Ag₁₂In₃Sn [P4/mmm, #123] by r2SCAN meta-GGA => states at the Fermi level 0.29 per eV per atom
LaRh5SnP2 [P4/mmm] by r2SCAN meta-GGA => states at the Fermi level 0.40 per eV per atom
Cs2BaInBi2 [Pmc21] by r²SCAN+rVV10 => states at the Fermi level 0.17 per eV per atom
Mg₃CuZn₂ [Cmcm, #63] by r2SCAN meta-GGA => states at the Fermi level 0.28 per eV per atom